DFT results

Zr6Cr3Ir2Pt (Cmmm) by BLYP (remark: doubtful: it includes the strain energy of another functional's geometry) -> ΔE_mix vs. P4/mmm Zr2CrPt and P4/mmm Zr2CrIr -0.894 meV per atom